DFT results

At the HSE06 level, a C_Al center in α-Al2O3 (charge +2, spin 1/2, about C1 symmetry, nucleus: Al with 6 O at 1.83 to 1.97 Å, 1.86 Å from the atom with the most spin) (remark: the isotropic part lacks core polarization) shows a ²⁷Al principal hyperfine constant A_ii (smallest in magnitude) of -23.8 MHz, a ²⁷Al principal hyperfine constant A_ii (middle in magnitude) of -26.9 MHz and an aluminum-27 A-tensor principal value with the largest magnitude of -27.6 MHz.